Simulation summary

* AgCd2GaTe4 (space group I-42m, tetragonal): r2SCAN electron effective mass 0.09 m0